[r2SCAN+rVV10] Pb2HgO2I2 in C2/m: magnetization M = 0.0 μB per atom
[PBEsol] MgPb₃ in Pm3̄m: magnetization M = 0.0 μB per atom
[rev-vdW-DF2] mercury(I) oxide in C2/c: magnetization M = 0.0 μB per atom
[optB86b-vdW] alpha-GeSe in Pnma: magnetization M = 0.0 μB per atom
[r2SCAN] AgLaSe₂ in P2₁/c: magnetization M = 0.0 μB per atom
[r2SCAN] BiF₅Hg₂ in Pmc2₁: magnetization M = 0.0 μB per atom
[r2SCAN] LaN₂PaSe in P4mm: magnetization M = 0.0 μB per atom
[r2SCAN+rVV10] rock salt barium sulfide in Fm3̄m: magnetization M = 0.0 μB per atom
[r2SCAN+rVV10] Ac₄Bi₃Po in Pm3̄m: magnetization M = 0.0 μB per atom
[r2SCAN+D4] NbVO5 in Pmn21: magnetization M = 0.0 μB per atom
[PBE] BeIrTi in P6̄2m: magnetization M = 0.0 μB per atom
[r2SCAN] CaN₂Th in R3̄m: magnetization M = 0.0 μB per atom
[r2SCAN] ordered Hf₀.₅Ti₀.₅C in R3̄m: magnetization M = 0.0 μB per atom
[PBEsol] AgSe₂ in Pnnm: magnetization M = 0.0 μB per atom
[r2SCAN+rVV10] Tl2ZnI4 in P21: magnetization M = 0.0 μB per atom
[r2SCAN] BaIn₂Pt in Cmcm: magnetization M = 0.0 μB per atom
[PBE] SeSr₂ in P4/nmm: magnetization M = 0.0 μB per atom
[r2SCAN+rVV10] K2GeCl6 in P-3m1: magnetization M = 0.0 μB per atom
[vdW-DF3-opt2] CTeTh₂ in R3̄m: magnetization M = 0.0 μB per atom
[r2SCAN] AuCaMg in Pnma: magnetization M = 0.0 μB per atom
[r2SCAN+rVV10] As₂HKTi₂ in P4/mmm (remark: the magnetic order is undecided): magnetization M = 0.1 μB per atom
[r2SCAN+rVV10] AsO₅Sb in P2₁2₁2₁: magnetization M = 0.0 μB per atom
[PBEsol] Pb₂SrTl in P4/mmm: magnetization M = 0.0 μB per atom
[r2SCAN] sodium gallate in I4̄2d: magnetization M = 0.0 μB per atom
[HSE06] Ac2PtO2 in I4/mmm: magnetization M = 0.0 μB per atom
[r2SCAN] gallium phosphate in Cc: magnetization M = 0.0 μB per atom
[r2SCAN+rVV10] ordered Na₀.₂Li₀.₈I in Cmc2₁: magnetization M = 0.0 μB per atom
[r2SCAN+rVV10] Cs₃O₄Sb in I4̄3m: magnetization M = 0.0 μB per atom
[r2SCAN] langasite-type Ga₅La₃O₁₄Zr: magnetization M = 0.0 μB per atom
[r2SCAN+rVV10] Sc2Cu4As5 in I4/mmm: magnetization M = 0.0 μB per atom
[r2SCAN] Hf₂N₂S in Immm: magnetization M = 0.0 μB per atom
[r2SCAN] Pd2CuH3 in R3m: magnetization M = 0.0 μB per atom